Calculated properties

rhombohedral GaIn4AsSb4 (space group R3m) | TASK | calculated band-gap energy 0.0 eV